DFT results

AuAl5S8 (No. 216); DFT (r2SCAN); theoretical band gap: 1.64 eV
CrRu6Al5 (No. 65); DFT (r2SCAN); theoretical band gap: 0.00 eV